Calculated properties

Crystal, Symmetry, System, Method, Remark, Result, expt.
HfGe2, P6222, "(0001) surface, 21.0 Å film", hybrid DFT (HSE06), -, computed band gap 0.00 eV, "bulk HfGe2 (Cmcm): band gap = 0 eV (a metal, no gap)"
C8Si5Ti3, Pm, "neutral carbon vacancy (site 6 of 8), supercell size: 32 atoms, reference: pure elements", MACE-MPA-0+D3(BJ) (machine-learned potential), -, formation energy 0.79 eV, -
TaZn8, I4/mmm, -, MS-B86bl, -, density of states within about 0.2 eV of the Fermi level 0.387 states/eV per atom, -
LaRhPF, P4/nmm, "(100) surface, 3.9 Å film", SevenNet-l3i5 (machine-learned potential), -, surface energy 0.51 J/m², -
Ag2NbPd5, Fmmm, -, r2SCAN+SOC, -, density of states within about 0.4 eV of the Fermi level 0.447 states/eV per atom, -
AuTa8(1 1 0) slab, I4/mmm, 13.6 Å slab, DFT (r2SCAN), -, work function 4.79 eV, -
CdO6Sn5, P1, "aluminum incorporated on the tin sublattice (site 3 of 5), substitution level 1/15", DFT (LDA), -, computed widest gap near the Fermi level 0.331 eV; computed gap between filled and empty levels 0.000 eV, -
Rb2InBiI6, Fm-3m, -, PET-OMat-S (machine-learned potential), -, formation energy -0.98 eV per atom, -
Hf2AlSi2, Immm, "(100) surface, 3.8 Å film", DFT (LDA), "doubtful: the cells may differ in a second way, such as a distortion that only some of them made, so their differences needn't come from the stated change", density of states within about 0.2 eV of the Fermi level 0.736 states/eV per atom, -
Bi3SbTe4Y8, R-3m, -, DFT (r2SCAN), -, lattice constant a 8.829 Å; lattice constant c 21.55 Å, -
Bi2NiO6(0 0 1) slab, P4_2/mnm, 19.5 Å slab, DFT (r2SCAN), doubtful, surface energy 1.42 J/m², -
InY8Zn2, C2/m, -, r2SCAN+rVV10, -, computed band gap 0.00 eV, -
Cl3CrRb, C2/c, -, hybrid DFT (HSE06), not the ground state, shortest distance between two atoms 2.380 Å, -
Hf2N4ScZr, P2/m, "neutral hafnium vacancy (site 1 of 2), supercell of 32 atoms", DFT (LDA), -, density of states within about 0.4 eV of the Fermi level 0.238 states/eV per atom, -
AlFe14Si, P4/mmm, "neutral iron vacancy (site 5 of 5), supercell size: 32 atoms, reference: pure elements", BEEF-vdW, doubtful: it includes the strain energy of another functional's geometry, formation energy 1.77 eV, -
BiC2InNb4, P-6m2, -, BEEF-vdW, -, density of states within about 0.2 eV of the Fermi level 0.491 states/eV per atom, -
ordered Ta0.125Nb0.875, I4/mmm, -, MACE-MPA-0 (machine-learned potential), -, formation energy 0.00 eV per atom, -
PbCd5S2Se4, Cm, -, hybrid DFT (HSE06), -, computed widest gap near the Fermi level 1.490 eV; computed gap between filled and empty levels 1.490 eV, -
wurtzite MgS, P63mc, "(11-20) surface, 18.1 Å film", r2SCAN+D4, -, ionization energy 6.78 eV, -
CdCu2In2Se5(0 1 0) slab, Cm, 8.3 Å slab, DFT-PBEsol, -, electron affinity 4.38 eV, -
Y2ZnIn, P4/mmm, "(110) surface, 7.6 Å film", DFT (r2SCAN), -, work function 3.72 eV, -
Co5NbSc4(1 1 0) slab, P4/mmm, 8.7 Å slab, PET-OMat-S (machine-learned potential), -, surface energy 1.55 J/m², -
Hf2CoCu3Al2, P3m1, "neutral Al-on-Cu antisite (next to 3 Al, 1 Co, 3 Cu and 4 Hf), 32-atom cell, from the pure elements", optB88-vdW, doubtful: it includes the strain energy of another functional's geometry, formation energy -0.03 eV, -
Al2BiPd9, P4/mmm, "tin incorporated on the bismuth sublattice, substitution level 1/4", rev-vdW-DF2, -, density of states within about 0.4 eV of the Fermi level 0.543 states/eV per atom, -
eta2-AlCu, -, "neutral copper vacancy (site 1 of 3), in the aluminum-rich limit, using a cell of 30 atoms", DFT-PBEsol, -, formation energy 0.61 eV, -
PtS8Sn3, P-3m1, -, r2SCAN+D3(BJ), -, electron effective mass 1.35 electron masses, -
In5SrY4(1 1 0) slab, P4/mmm, 5.3 Å slab, hybrid DFT (HSE06), -, work function 3.43 eV, -
CdI2-type hafnium(IV) sulfide, -, "germanium incorporated on the sulfur sublattice, 5.56% Ge-doped", rVV10, "doubtful: the moment doesn't fit the electron count, so bands are partly filled on this k-mesh", net spin moment of the cell 1.185 μB; largest spin moment on one atom 0.293 μB, -
Ge2O8TiZr(0 1 0) slab, Cmm2, 9.8 Å slab, DFT (r2SCAN), -, ionization energy 7.36 eV, -
La6PtZn5, Cmmm, -, SevenNet-0 (machine-learned potential), -, lowest optical phonon at the zone centre (negative if imaginary) 21.68 cm⁻¹, -
RhPt2Ni2Al5, P4/mmm, "(110) surface, 4.2 Å film", HSEsol+SOC, -, computed band gap 0.00 eV, -
NbPd9Ag2, P4/mmm, "Au substituting for Pd (site 1 of 4), 1 in 18", hybrid DFT (HSE06), -, substitution energy 0.52 eV, -